DFT results

* FeMo4CoAl6 (Amm2): HSE06 volume 14.2 Å³/atom